Q: What does DD-PBE0 on HSE06 geometries give for the Li<sub>Mg</sub>–V<sub>O</sub> pair in periclase (magnesium oxide) (defect charge 0, spin state S = 1/2, local symmetry close to C_4v)?
A: The net spin on all the Li atoms is 0.08 electrons, the net spin on all the Mg atoms is 0.69 electrons and the net spin on all the O atoms is 0.23 electrons.